According to DFT-r2SCAN, the (104) surface of SrPd2Si2 (I4/mmm) has a γ_surf of 1.01 J/m².
According to DFT-r2SCAN, the (011) face of BaGeMoO₆ (Fddd) has a γ_surf of 0.44 J/m².